HISS gives half-Heusler BiNdNi a density of states within about 0.2 eV of the Fermi level of 1.449 states/eV per atom, a spin polarisation near the Fermi level of 84.96 % and a largest spin moment on one atom of 3.390 μB.

PBEsol gives As2La4SSe2 in C2/m, monoclinic (-2% [010] uniaxial strain) a density of states within about 0.2 eV of the Fermi level of 0.401 states/eV per atom, an energy relative to the unstrained cell of 2.418 meV/atom and a uniaxial stress, positive in tension of -1.373 GPa.